DFT results

Mg5Se4S [Immm] | r²SCAN+rVV10 | shear modulus: 50 GPa | Young's modulus E: 121 GPa
Rb2SiS3 [C2/m] | AFQMC on cohesion (with the RPA's size correction) | AFQMC atomization energy per atom: 3.90 eV/atom | ratio of the correlation contribution to the total cohesive energy: 35 %
Zn5Te4S [P3m1] | AMSET (on r²SCAN's bands) | electron mobility (μ_e) of the cell's absorber: 143.7 cm² V⁻¹ s⁻¹ | μ_p in the cell: 128.7 cm² V⁻¹ s⁻¹
HgBeSe2 (mercury beryllium selenide) [I-42d] | HSE06 | theoretical band gap: 1.90 eV
MnNbF6 (manganese niobium fluoride) [Fm-3m] | r²SCAN+U | ρ: 3.17 g/cm^3 | ΔE vs. competing phases: 7 meV/atom
Fe2Co3 [I4/mmm] | OFR2 | ρ: 8.70 g/cm^3 | N(E_F): 0.47 per eV per atom
pyrochlore Lu2V2O7 | r²SCAN+U (remark: not an altermagnet) | transport spin polarization for the optimal current direction: 0.00 % | maximum altermagnetic splitting ΔE_max: 0.00 eV | mean altermagnetic spin-splitting energy ⟨ΔE⟩: 0.000 eV
FeWO4Cl [P4/nmm] | r²SCAN+U+rVV10 | bulk modulus B_0: 46 GPa
ZrTaP (zirconium tantalum phosphide) [Pnma] | r²SCAN+rVV10 | atomic volume: 16.8 Å³ per atom
TaMnAl [Cmcm] | r2SCAN | atomic volume: 14.9 Å³ per atom
InGeTe3 [P-31m] | the RPA on formation and cohesion (on r²SCAN's orbitals) | RPA cohesive energy: 2.85 eV/atom | formation energy from exact exchange plus RPA correlation (EXX+RPA): -0.256 eV/atom
Li4FeSbO6 [C2] | r²SCAN+U | ρ: 4.48 g/cm^3 | ΔE vs. competing phases: -9 meV/atom
MgSeO4 [Pnma] | r2SCAN | ρ: 3.73 g/cm^3 | ΔE vs. competing phases: -68 meV/atom | energy of cohesion: 4.17 eV/atom
HfCoSi (hafnium cobalt silicide) [Pnma] | r2SCAN | bulk modulus B_0: 181 GPa
Nb4GaC2 (niobium gallium carbide) [P6_3/mmc] | r2SCAN | ρ: 7.73 g/cm^3 | ΔE vs. competing phases: 13 meV/atom | energy of cohesion: 6.87 eV/atom | N(E_F): 0.30 per eV per atom
KGe3As3 [Pnma] | r²SCANh | theoretical band gap: 1.74 eV
LuInO3 (lutetium indium oxide) [Ibca], (111) surface | r2SCAN | valence band maximum below the vacuum level: 6.06 eV
Bi2Ru2O7 (bismuth ruthenium oxide) [Fd-3m], double counting: following, bands: pbesol, kelvin: 600 | PBEsol+DMFT at 600 K with no U on the anions, paramagnetic | energy gap from paramagnetic DMFT: 0.0 eV | maximum single-axis long-lived local moment of the paramagnetic phase from DMFT: 0.22 μ_B | largest equal-time local moment ⟨m_z²⟩^(1/2) from dynamical mean-field theory (DMFT): 1.56 μ_B
Lu-Fe-Sn compound LuFe6Sn6 [P6/mmm], (11-20) surface | r2SCAN | specific surface energy: 1.08 J/m2
Nb2CoB2 [Immm] | r2SCAN | highest magnetic moment on any atom: 0.80 μ_B | μ_0M_s: 0.00 T | abs(P(E_F)): 0.00 % | magnetic energy difference ΔE = E_other − E_FM (lowest-energy other order): -19 meV per magnetic atom
NdMn7O12 [Im-3] | PBEsol+DMFT at 600 K (remark: 4f levels left out; 4f moments left out) | magnetic-ion contribution to the states at the poorer edge of the DMFT gap (0 if there is no gap or a wide band sets it): 0.00 % | DMFT average long-lived local moment per Mn atom: 3.88 μ_B
pilsenite (Bi4Te3) | G0W0 from HSE06 with spin-orbit coupling | G0W0 class margin: 0.01 eV
Ba2Ca(PO4)2 [C2/m] | diffusion Monte Carlo on cohesion (with LDA's fixed nodes, against r²SCAN) | diffusion Monte Carlo correction to the cohesive energy: -0.11 eV/atom
TiFeSb (titanium iron antimonide) [F-43m], temperature: 1600 | PET-OMat, by classical dynamics at 300 K | α_L(300 K) from MD with a universal MLIP: 9.4 10⁻⁶/K
triclinic CaGe2O5 | HSE06 | theoretical minimum direct band gap: 4.65 eV | theoretical E_gap with SO coupling: 4.62 eV
PtCrSbO6 [P4_2nm] | derived from the RPA on the spins' coupling (on r²SCAN+U's orbitals) (remark: too small to rank the orders) | E_FM − E_AFM for the lowest antiparallel configuration (RPA): 1.8 meV per magnetic atom
Mg4TeS3 [Pm-3m] | diffusion Monte Carlo on cohesion (with LDA's fixed nodes, against r²SCAN) | diffusion Monte Carlo correction to the cohesive energy: -0.04 eV/atom
SCGO (SrGa3Cr9O19) | r²SCAN+U | atomic volume: 10.3 Å³ per atom
Ti-Mo-Rh compound Ti3MoRh [I4mm] | r2SCAN | magnetic moment: 0.00 μB per atom
Sc3WO7 [C2221] | r²SCAN+U | formation energy from the elements: -3.31 eV/atom
Zr-Fe-Al compound Zr2Fe3Al [P6_3/mmc] | r2SCAN | atomic volume: 15.3 Å³ per atom
Gd2Mo2O7 [Fd-3m], u: 3.8, j: 0.2, double counting: following, bands: r2scan, kelvin: 600 | r²SCAN+DMFT at 600 K with U = 3.8 eV and J = 0.2 eV, paramagnetic | energy gap from paramagnetic DMFT: 0.0 eV | maximum single-axis long-lived local moment of the paramagnetic phase from DMFT: 1.18 μ_B | largest equal-time local moment ⟨m_z²⟩^(1/2) from dynamical mean-field theory (DMFT): 1.82 μ_B